When silver incorporated on the ruthenium sublattice in pyrite-type RuO2 (substitution level 1/8) is calculated with SOGGA, the N(E) within ~0.4 eV of EF is 0.553 states/eV per atom. When Ge2 Pt1 (Fm-3m) is calculated with GGA-PBEsol (remark: without LO-TO splitting), the highest Γ-point phonon frequency is 171 cm⁻¹.